Simulation summary

| formula | case | functional | remark | result |
|---|---|---|---|---|
| bare Ru(0001) | reaction Ru(chd)(CO)3 → C9H7O3Ru* + H* (by C-H scission; Ru(chd)(CO)3 = tricarbonyl(1,3-cyclohexadiene)ruthenium) at a full inhibitor layer of ethanol (bound by EtOH → C2H5O* + ½ H2; 5.7 per nm²), less one molecule per cell,, 1.57 nm² cell | optB88-vdW//r²SCAN+rVV10 | not checked against measurements; the inhibitors move aside, over an unknown barrier | reaction energy from the separated reactants to the adsorbed products -0.33 eV |
| bare (110) face of molybdenum | reaction Mo(NtBu)2(NMe2)2 → Mo(NtBu)2(NMe2)* + NMe2* (Mo(NtBu)2(NMe2)2 = bis(tert-butylimido)bis(dimethylamido)molybdenum) at a full inhibitor layer of pyridine (bound by pyridine → C5H4N* + ½ H2; 4.6 per nm²), less one molecule per cell,, slab cell with a surface area of 1.54 nm² | rev-vdW-DF2//r²SCAN+rVV10 | not checked against measurements | reaction energy from the separated reactants to the adsorbed products 0.08 eV |
| reaction Rh(MeCp)(chd)* → Rh(chd)* + (MeCp)* on Rh(111) | chd: 1,3-cyclohexadiene | RPBE//rev-vdW-DF2 | this method puts whole depositions too far uphill | ΔrE for separately adsorbed species -1.68 eV |